Calculated properties

Calculations on the Ti_Al defect in wurtzite aluminium nitride in P63mc (charge 0, spin 1/2, about Cs symmetry, nucleus: N with 3 Al at 1.87 to 1.90 Å and 1 Ti at 1.96 Å, 1.96 Å from the atom with the most spin) with PBEsol on HSE06 geometries yield an isotropic part of the nitrogen-14 hyperfine tensor of -2.60 MHz, an axial part b of the ¹⁴N hyperfine interaction (A∥ = a_iso + 2b) of -0.31 MHz, a ¹⁴N nuclear quadrupole coupling constant of -0.75 MHz and a Voronoi spin population of the atom of 0.003 electrons.
Calculations on Au on Ga's site in wurtzite GaN in P63mc (charge 0, spin 1, about Cs symmetry, nucleus: N with 3 Ga at 1.88 to 1.93 Å and 1 Au at 2.12 Å, 2.12 Å from the atom with the most spin, mean of 2 alike) with r2SCAN on HSE06 geometries (remark: the ground state is unsure; in a test radical the isotropic part was over 25% off the all-electron value) yield an isotropic part of the nitrogen-14 hyperfine tensor of 6.04 MHz and an axial part b of the ¹⁴N hyperfine interaction (A∥ = a_iso + 2b) of 3.15 MHz.
Calculations on Mg_B-Mg_B in h-boron nitride (at the measured lattice, charge -1, spin 1/2, about C1 symmetry, nucleus: N with 3 B at 1.41 to 1.48 Å, 2.42 Å from the atom with the most spin) with DD-PBE0 on HSE06 geometries (remark: this charge is never the stable one) yield an isotropic part of the nitrogen-14 hyperfine tensor of 6.51 MHz, an axial part b of the ¹⁴N hyperfine interaction (A∥ = a_iso + 2b) of 1.63 MHz, a ¹⁴N nuclear quadrupole coupling constant of 0.55 MHz and a Voronoi spin population of the atom of 0.022 electrons.
Calculations on the Ag_Si defect in beta-trisilicon tetranitride (charge -1, spin 1, about Cs symmetry, nucleus: N with 2 Si at 1.67 to 1.68 Å and 1 Ag at 2.08 Å, 2.08 Å from the atom with the most spin) with PBEsol on HSE06 geometries yield an isotropic part of the nitrogen-14 hyperfine tensor of 16.7 MHz, an axial part b of the ¹⁴N hyperfine interaction (A∥ = a_iso + 2b) of 8.22 MHz and a Voronoi spin population of the atom of 0.329 electrons.